Simulation summary

amorphous Ga-Zn oxide (Ga:Zn = 2:1), O atom (bonded to 2 Ga and 1 Zn; 3.30 Å from the defect) at interstitial H (charge +1; as a hydroxyl; nearest metals Ga at 2.3 Å, Zn at 2.4 Å, Ga at 2.5 Å, Ga at 2.5 Å and Zn at 2.6 Å) by DFT-r2SCAN (remark: not checked against measurements; a learned potential made the glass; without the cell's charged background, about 0.2 eV higher per unit of positive charge; with the core hole its sign may differ) => O 1s binding energy shift without final-state effects, relative to the O average in the defect-free film -0.04 eV, initial-state chemical shift of the O 1s XPS binding energy from the same atom's defect-free value 0.26 eV
a-InGaZnO4 (cooling rate 3 K/ps), interstitial H (charge -1; with two electrons trapped on metals) by DFT-r2SCAN (remark: not checked against measurements; a learned potential made the glass; without the cell's charged background, about 0.2 eV higher per unit of positive charge; with the core hole its sign may differ; some sites may ionize in a larger cell; some sites aren't minima in HSE06; most sites include a lasting rearrangement of the glass; most sites are probably less stable than at charge +1) => initial-state O 1s core-level shift (CLS) in binding energy versus the same atoms in the pristine host, averaged first over non-OH O within a 4 Å radius of the defect and then over 33 defect sites -0.03 eV, initial-state O 1s binding energy shift (averaged over non-hydroxyl O within 4 Å of the defect, relative to the same atoms in the defect-free structure, minimum of 33 sites) -0.32 eV, initial-state O 1s core-level shift (CLS) in binding energy, averaged over non-OH O within a 4 Å radius of the defect versus the same atoms in the pristine host, highest among 33 defect sites 0.28 eV
amorphous InGaZnO_x (In/Ga/Zn molar ratio 10/1/1), O atom (bonded to 2 In, 1 Ga and 1 Zn; 3.07 Å from the defect) at an O vacancy holding one H (charge +1; as H on metal; the missing O was bonded to 2 Ga and 1 Zn; nearest metals Ga at 1.8 Å, Zn at 1.9 Å, Ga at 2.8 Å, Ga at 3.2 Å and In at 3.5 Å) by DFT-r2SCAN (remark: not checked against measurements; a learned potential made the glass; without the cell's charged background, about 0.2 eV higher per unit of positive charge; with the core hole its sign may differ) => O 1s binding energy shift without final-state effects, relative to the O average in the defect-free film -0.16 eV, initial-state chemical shift of the O 1s XPS binding energy from the same atom's defect-free value -0.10 eV
non-crystalline Ga-Zn oxide of metal composition Ga:Zn = 5:1, O atom (bonded to 3 Ga; 1.81 Å from the defect) at an O vacancy (charge 0; the missing O was bonded to 3 Ga; nearest metals Ga at 1.5 Å, Ga at 1.5 Å, Ga at 2.0 Å, Ga at 3.2 Å and Zn at 3.3 Å) by DFT-r2SCAN (remark: not checked against measurements; a learned potential made the glass; with the core hole its sign may differ) => O 1s binding energy shift without final-state effects, relative to the O average in the defect-free film -0.47 eV, initial-state chemical shift of the O 1s XPS binding energy from the same atom's defect-free value 0.14 eV